According to rev-vdW-DF2, the band of the torsion of CH3 bonded to three Ru (mixed with the rock of CH3 bonded to three Ru; one mode per cell) at the reacting site after the step SiMe3* → SiMe2* + Me* (earlier: SiMe3(NMe2) dissociates at its bond to NMe2) on uncovered (0001) face of ruthenium (1.0 nm² surface cell) (remark: such values missed their lab check in r2SCAN+rVV10; the product may have lower forms) has a harmonic wavenumber of 467 cm-1.

According to r²SCAN+rVV10, the band of the O-H stretch of OH bonded to Ga and Hf (one mode per cell) at the reacting site after the step O-H* + HfCl4 → O-HfCl3* + HCl on amorphous InGaZnO4 with a surface OH density of 6.9 nm⁻² (1.2 nm² surface cell) (remark: such values missed their lab check in r2SCAN+rVV10; one small patch, and a learned potential made the glass; the product may have lower forms) has a harmonic wavenumber of 3759 cm-1, an anharmonic wavenumber (Morse estimate) of 3572 cm-1 and a harmonic wavenumber with D in place of H of 2736 cm-1.

At the r²SCAN level, N on O's site next to a vacancy of Al in rhombohedral LaAlO3 (space group R-3c) (charge +2, C1 symmetry, local vibrational mode: the 3rd highest of 3 found about its light atoms) (remark: its lab check passed, but had no case like this) shows a harmonic wavenumber of 826 cm-1 and a harmonic wavenumber (¹⁵N in place of ¹⁴N at the defect's N) of 821 cm-1.

At the rev-vdW-DF2 level, the band of the symmetric N-H stretch of NH2 bonded to Si (2 modes per cell) at the reacting site before the step N-H* + HfCl4 → N-HfCl3* + HCl on amorphous Si3N4 at surface coverages of 4.3 nm⁻² for NH2 and 4.3 nm⁻² for NH (1.2 nm² surface cell) (remark: such values missed their lab check in r2SCAN+rVV10; one small patch, and a learned potential made the glass) shows a harmonic wavenumber (intensity-weighted mean) of 3384 cm-1.

At the HSE06 at r²SCAN's lattice level, Cl on Te's site next to Na on Cd's site in zinc-blende CdTe (space group F-43m) (charge 0, C3v symmetry, local vibrational mode: the 2nd highest of 2, 2-fold degenerate) (remark: the cell may be too small; may lie within the host's longitudinal optical band) shows a harmonic wavenumber (64-site cell, one k-point) of 162 cm-1.

At the GGA-PBEsol level, the band of the Si-Cl stretch of Cl bonded to Si (2 modes per cell) at the reacting site after the step SiH2Cl2(g) → SiH2Cl* + Cl* (at the two atoms of one dimer (bare Si and bare Si)) on H/Si(001)-(2×1) (fully covered apart from the reacting sites) (2.4 nm² surface cell) (remark: the product may have lower forms) shows a harmonic wavenumber (intensity-weighted mean) of 528 cm-1.

At the RPBE at r²SCAN's lattice level, a nitrogen interstitial (N_i) in 3C-SiC (3C polytype, charge -1, C1 symmetry, local vibrational mode: the 2nd highest of 2, mostly of atoms other than the defect's N) (remark: may lie within the host's longitudinal optical band) shows a harmonic wavenumber of 970 cm-1.

According to PBEsol at r²SCAN's lattice, zirconium substituting for lanthanum adjacent to a hydrogen interstitial (Zr_La–H_i) in hexagonal La2O3 (space group P-3m1, trigonal) (charge +2, C1 symmetry, local vibrational mode: the 2nd highest of 3 found about its light atoms, a bend or wag of H across its bond to O) (remark: the structure may be metastable in r2SCAN; further local modes may be missing) has a harmonic wavenumber of 1102 cm-1.

According to r²SCAN, interstitial carbon (C_i) in cubic diamond (C) (charge -2, Cs symmetry, local vibrational mode: the highest of 3 found about its light atoms, mainly a stretch of C-C) (remark: the structure may be metastable in r2SCAN) has a harmonic wavenumber of 1892 cm-1, a harmonic wavenumber (¹³C in place of ¹²C at the defect's C) of 1873 cm-1 and a harmonic wavenumber (¹³C in place of ¹²C at a C 1.33 Å from the defect's C) of 1846 cm-1.

At the RPBE at r²SCAN's lattice level, boron substituting for gallium adjacent to a nitrogen monovacancy (BGa–VN) in wurtzite GaN (space group P6_3mc, hexagonal) (charge +3, Cs symmetry, local vibrational mode: the 2nd highest of 9) shows a harmonic wavenumber of 949 cm-1.

According to r²SCAN, zirconium substituting for scandium adjacent to a hydrogen interstitial (Zr_Sc–H_i) in cubic Sc2O3 (charge 0, C1 symmetry, local vibrational mode: the 3rd highest of 3) has a harmonic wavenumber of 887 cm-1 and a harmonic wavenumber (80-site cell, one k-point) of 859 cm-1.

At the GGA-PBEsol level, the band of the antisymmetric Hf-O stretch of O bonded to two Hf (one mode per cell) at the reacting site after the step O-HfCl3* + H2O → O-HfCl2(OH)* + HCl (earlier: HfCl4 binds at O-H and loses Cl as HCl) on amorphous HfO2 with 6.7 OH per nm² (1.2 nm² cell) (remark: such values missed their lab check in r2SCAN+rVV10; one small patch, and a learned potential made the glass; the product may have lower forms) shows a harmonic wavenumber of 785 cm-1.

According to rev-vdW-DF2, the band of the C-H stretch of CH2 bonded to three Mo (the lower in wavenumber of 2 such; one mode per cell) at the reacting site after the step Me* → CH2* + H* (earlier: Me is adsorbed alone) on uncovered (110) face of molybdenum (1.1 nm² surface cell) (remark: such values missed their lab check in r2SCAN+rVV10; the product may have lower forms) has a harmonic wavenumber of 2392 cm-1.

At the r²SCAN level, beryllium substituting for gallium adjacent to sulfur substituting for arsenic (BeGa–SAs) in CuAu-type In0.5Ga0.5As (In and Ga in alternate (001) planes (the real alloy is mostly random), charge 0, Cs symmetry, local vibrational mode: the 2nd highest of 3) shows a harmonic wavenumber of 428 cm-1 and a harmonic wavenumber (64-site cell, one k-point) of 444 cm-1.

According to rev-vdW-DF2, the band of the rock of CH3 bonded to C (mixed with the skeletal bend at N bonded to two C and Hf; skeletal bend at Hf bonded to two Ge and three N; the 3rd highest in wavenumber of 3 such; one mode per cell) at the reacting site after the step Hf(NEtMe)4 → Hf(NEtMe)3* + NEtMe* on clean Ge(100)-p(2×2) with buckled dimers (1.3 nm² surface cell) (remark: the product may have lower forms) has a harmonic wavenumber of 391 cm-1.

At the PBEsol at r²SCAN's lattice level, silicon substituting for indium adjacent to zinc substituting for indium (SiIn–ZnIn) in cubic In2O3 (charge 0, C1 symmetry, local vibrational mode: the 2nd highest of 4 found about its light atoms, mainly a stretch of O-Si) (remark: its lab check passed, but had no case like this; the structure may be metastable in r2SCAN) shows a harmonic wavenumber of 728 cm-1.

At the PBEsol at r²SCAN's lattice level, Na on Zn's site next to Si on Zn's site in wurtzite ZnO (space group P63mc) (charge +1, C1 symmetry, local vibrational mode: the 3rd highest of 4) (remark: its lab check passed, but had no case like this) shows a harmonic wavenumber of 790 cm-1.

According to r²SCAN+rVV10, a loss peak (mostly the O-H stretch of weakly hydrogen-bonded OH bonded to B) in the infrared difference spectrum (after less before, reacting groups only, field normal to the surface, 20 cm-1 line width) of the step B-O-H* + HfCl4 → B-O-HfCl3* + HCl (earlier: BCl3 binds at O-H and loses Cl as HCl, then H2O replaces the grafted group's Cl with OH, releasing HCl (twice)) on alpha-cristobalite SiO2 (101) surface carrying 4.9 × 10¹⁴ single silanols/cm² (1.6 nm² surface cell) (remark: such values missed their lab check in r2SCAN+rVV10; the product may have lower forms) has a harmonic wavenumber of 3730 cm-1.

At the r²SCAN+rVV10 level, a gain peak (mostly the O-H stretch of hydrogen-bonded OH bonded to two Al; the higher in wavenumber of 2 such) in the infrared difference spectrum (after less before, reacting groups only, field normal to the surface, 20 cm-1 line width) of the step O-H* + MoOCl4 → O-MoOCl3* + HCl on hydroxylated (0001) surface of α-Al2O3 at a bridging OH coverage of 15.3 nm⁻² (1.4 nm² surface cell) (remark: such values missed their lab check in r2SCAN+rVV10; the product may have lower forms) shows a harmonic wavenumber of 3717 cm-1.

At the r²SCAN+rVV10 level, the band of the rock of NH2 bonded to Al and Mo (one mode per cell) at the reacting site after the step N-H* + MoO2Cl2 → N-MoO2Cl* + HCl on AlN(10-10), with one NH2 on each top Al and one H on each top N (0.9 nm² cell) (remark: the product may have lower forms; less sure, as it couples to atoms that were held) shows a harmonic wavenumber of 608 cm-1.

According to GGA-PBEsol, the band of the Al-Cl stretch of Cl bonded to Al (one mode per cell) at the reacting site after the step MoCl4* → MoCl3* + Cl* (earlier: MoCl5 dissociates at its bond to Cl) on uncovered (111) face of aluminum (1.1 nm² surface cell) (remark: such values missed their lab check in r2SCAN+rVV10; the product may have lower forms) has a harmonic wavenumber of 507 cm-1.

According to PBEsol at r²SCAN's lattice, Ga on Hf's site next to N on O's site in HfZrO4 (space group Pc) (polar orthorhombic phase, Hf and Zr in alternate (001) planes, charge +1, at a 3-fold site of O, C1 symmetry, local vibrational mode: the only one, mainly a stretch of O-N) (remark: its lab check passed, but had no case like this) has a harmonic wavenumber of 1015 cm-1.

At the r²SCAN level, magnesium substituting for indium adjacent to antisite phosphorus on the indium sublattice (MgIn–PIn) in zinc-blende InP (space group F-43m, cubic) (charge +1, Cs symmetry, local vibrational mode: the highest of 12 found about its light atoms) (remark: further local modes may be missing) shows a harmonic wavenumber of 398 cm-1 and a harmonic wavenumber (64-site cell, one k-point) of 399 cm-1.